DFT results

| formula | symmetry | case | theory | remark | result |
|---|---|---|---|---|---|
| TaWCo6 | P4/mmm | -1.2% biaxial strain in the (001) plane | EAM (force field) | - | strain energy 0.820 meV/atom; direction-averaged in-plane stress σ_ip (positive for tension) -0.996 GPa |
| Nb2AsP | Imm2 | +1.8% shear strain between [100] and [010] | PET-OMAD-S (machine-learned potential) | - | strain energy 2.550 meV/atom; τ 2.807 GPa |
| HfSeO | - | freestanding sheet, biaxial in-plane strain ε = +1% | rVV10 | - | strain energy 3.379 meV/atom; mean normal membrane stress (tension positive) 1.415 N/m |
| rhombohedral Na2BiSbO6 | R3 | +1% (0001) biaxial strain, out-of-plane dimension fixed | SCAN | - | strain energy 2.115 meV/atom; direction-averaged in-plane stress σ_ip (positive for tension) 2.766 GPa |
| RuSbAs | Pmn21 | -2% biaxial strain in the (010) plane | PET-OMat-S (machine-learned potential) | - | strain energy 13.55 meV/atom; direction-averaged in-plane stress σ_ip (positive for tension) -5.747 GPa |
| ZnTe | P63mc | +2% biaxial strain in the (0001) plane, other dimensions held | PBEsol | - | strain energy 8.208 meV/atom; direction-averaged in-plane stress σ_ip (positive for tension) 2.297 GPa |
| rhombohedral Ga5P2As3 | R3m | (0001)-plane biaxial strain: -3% | PET-OMAD-S (machine-learned potential) | - | strain energy 20.63 meV/atom; direction-averaged in-plane stress σ_ip (positive for tension) -5.324 GPa |
| hexagonal AlMoCo6 | P-6m2 | (11-20)-plane biaxial strain: +1.6% | EAM (force field) | - | strain energy 3.704 meV/atom; direction-averaged in-plane stress σ_ip (positive for tension) 3.164 GPa |
| tetragonal CdGa2GeN4 | I-4 | (001)-plane biaxial strain: +1.5% | SevenNet-l3i5 (machine-learned potential) | - | strain energy 3.416 meV/atom; direction-averaged in-plane stress σ_ip (positive for tension) 2.841 GPa |
| KIn2CP | P4mm | -0.75% biaxial strain in the (110) plane | PBE | - | strain energy 0.770 meV/atom; direction-averaged in-plane stress σ_ip (positive for tension) -0.581 GPa |
| B2 AuMg | - | under uniaxial strain of +1.2% in the [001] direction | PET-OMat-S (machine-learned potential) | - | strain energy 0.397 meV/atom; longitudinal stress in uniaxial tension (+) or compression (−) 0.581 GPa |
| trigonal InBNSb | P3m1 | (11-20)-plane biaxial strain: +0.75% | PET-MAD-S 1.6 (machine-learned potential) | - | strain energy 1.107 meV/atom; direction-averaged in-plane stress σ_ip (positive for tension) 1.412 GPa |
| hcp zinc metal | P63/mmc | under uniaxial strain of +1% in the [0001] direction | PBE+D3(BJ) | doubtful | strain energy 0.247 meV/atom |
| Al2ScInN4 | P2/m | +1.6% uniaxial strain along [001] | PBEsol | - | strain energy 3.017 meV/atom; longitudinal stress in uniaxial tension (+) or compression (−) 6.058 GPa |
| InGaN2 | Pmn21 | -1% uniaxial strain along [010] | MACE-MPA-0 (machine-learned potential) | - | strain energy 0.793 meV/atom; longitudinal stress in uniaxial tension (+) or compression (−) -1.829 GPa |
| SiO2 | P6422 | +0.75% uniaxial strain along [1-100] | PBEsol | - | strain energy 0.297 meV/atom; longitudinal stress in uniaxial tension (+) or compression (−) 0.948 GPa |